First-principles data

Q: What does rSCAN give for Sn3Pb5O8 [I4mm]?
A: The m_h* (harmonic average over directions) is 1.753 m_0 and the median photon energy of the optical transitions is 4.940 eV.

Task: estimate the r2SCAN meta-GGA result for Ba1 Ir1 Na2 O4 [I-4m2].
Answer: formation energy per atom -1.77 eV/atom

Q: What does DFT (PBEsol) give for Fe2 O9 Ru1 Sr3 [P-3m1]?
A: The density of states within about 0.4 eV of the Fermi energy is 0.395 states/eV per atom, the spin polarization P close to the Fermi level is 24.94 % and the largest local magnetic moment (spin contribution) is 2.781 μ_B.

Q: What does HSE06+D3(BJ) give for zirconium ditelluride (ZrTe2) [P63mc]?
A: The density of states within about 0.2 eV of the Fermi energy is 0.247 states/eV per atom, the G_H is 23.82 GPa, the Hill-averaged Young's modulus is 58.20 GPa, the C11 is 76.77 GPa, the C12 is 14.83 GPa and the C13 is 16.49 GPa.

Task: estimate the DFT (PBEsol) result for Al1 La1 Se1 Te1 [Pm].
Answer: atomic volume 26.2 Å³ per atom

Task: estimate the r²SCAN+D3(BJ) result for Bi2 Cd1 S4 [R-3m].
Answer: electron band mass 0.24 m_0

Task: estimate the r2SCAN meta-GGA result for MgZn3S2TeSe [Pm].
Answer: atomic volume 23.3 Å³ per atom

Q: What does DFT (PBEsol) give for HgMoO4 [P2/c]?
A: The electron band mass is 0.89 m_0.

Task: estimate the r²SCAN+rVV10 result for ordered WS1.5Se0.5 [Cm] ((100)-plane biaxial strain: +2.4%).
Answer: calculated smallest direct gap 1.571 eV

Q: What does PET-OMAD-S (machine-learned potential) give for H1 S1 Sc1 [P-6m2]?
A: The atomic volume is 12.0 Å³ per atom.

Task: estimate the DFT (PBEsol) result for Fe1 Mn1 [P6mm] (remark: doubtful).
Answer: formation energy per atom 0.05 eV/atom

Task: estimate the SevenNet-l3i5 (machine-learned potential) result for paraelectric lithium tantalate.
Answer: C44 98.12 GPa, ν_VRH 0.254, longitudinal wave speed c_L in a polycrystal 6.169 km/s, v_t (polycrystal) 3.543 km/s and Debye temperature Θ_D from the average sound velocity 527.0 K
In experiments on LiTaO3 (R3c), the longitudinal speed of sound is 6.16 km/s, the transverse speed of sound is 3.6 km/s and the Debye temperature is 452 K (single crystal, diffraction). In experiments on LiTaO3 (trigonal, R3c), the Poisson's ratio is 0.207 (298 K, Hill average of measured adiabatic single-crystal elastic constants).